First-principles data

With GGA-PBEsol, we obtain for TlGaCl6 (space group No. 148) a volume of 23 Å³ per atom.